DFT results

With HSE06 on r2SCAN geometries, we obtain for an O atom (bonded to 1 Ga and 3 Zn; to 2 Ga and 2 Zn without the defect; 3.35 Å from the defect) at interstitial H (charge +1; as a hydroxyl; nearest metals Zn at 2.4 Å, Ga at 2.4 Å, Ga at 2.5 Å, Ga at 2.5 Å and Zn at 2.6 Å) in a-In–Ga–Zn–O with cation ratio In:Ga:Zn = 1:3:6 (remark: such values missed their lab check; a learned potential made the glass; includes a lasting rearrangement of the glass; the sign means little, as η is near 1) a ¹⁷O C_Q of -2.12 MHz.

Calculations on gaseous IrF6 with PBE0-D3(BJ) yield a broken-symmetry (BS) doublet energy referenced to the quartet of 49.5 kJ mol⁻¹.

With ωB97M-V/SMD//B3LYP-D4 with no outer waters, we obtain for [VCl(OH)(H2O)4]⁺(aq) (octahedral, triplet) a WBO(V–Cl) of 0.61, a WBI(V–OH) of 0.90, a WBI_min(V–OH2) of 0.26 and a max. WBI(V–OH2) of 0.30.

Calculations on a C atom (in C5MoO5; bonded to O, and to O and Ir of the surface) of reacted Mo(CO)6 (split into C5MoO5 (on Ir and O) and CO (on Ir)) on Ir(111), with a quarter layer of O in fcc hollows (2×2) (coverage 0.98 per nm²) with PBEsol ΔSCF on r2SCAN+rVV10 geometries (remark: not checked against measurements; other products may be lower) yield a chemical shift ΔEb of the C 1s photoelectron line after adding the work function of the surface without adsorbates, taking C attached to O and Mo in gas-phase Mo hexacarbonyl as zero of -0.90 eV.

With RPBE on rescaled r2SCAN geometries, we obtain for the C_{i} defect in TiSi2 [#70] (most stable site, C next to 4 Si, C taken from diamond) (remark: not checked against measurements) a dissolution energy neglecting zero-point vibrations of 1.97 eV.

With rev-vdW-DF2, we obtain for solid Zn(C10H18NO)2 (C10H18NO has SMILES CCC(CC)N=C(C)C=C(C)[O-]) (molecular crystal, space group P21/c, 4 formula units per primitive cell) (remark: this method missed its lab check on differences between like compounds; this functional's sublimation energies depend on the pseudopotentials) a static sublimation energy without vibrational contributions of 141.3 kJ mol⁻¹, a Δ_subH at 298 K (approximated by static Δ_subE − 2RT) of 136.3 kJ mol⁻¹, a negative of the intermolecular lattice energy of 149.4 kJ mol⁻¹ and a negative of the monomer deformation energy in the crystal (−E_def) of -8.1 kJ mol⁻¹.

Calculations on oxygen interstitial defect in a-In-Ga-O, In/Ga = 1/1 (at a site where it rests at charge 0 as a peroxide ion, with O bonded to Ga at 1.92 Å, In at 2.27 Å, and O bonded to Ga at 1.91 Å, Ga at 2.05 Å) with r2SCAN (remark: a learned potential made the glass; not checked against measurements, and a related check on crystals missed; a single hole may be bound too weakly; one site in one model) yield an effective electron correlation energy (U) of -0.55 eV.

With r2SCAN, we obtain for the Y_{Sn} defect in cassiterite (SnO2) (charge -1) an Y displacement from the ideal lattice site of 0.00 Å.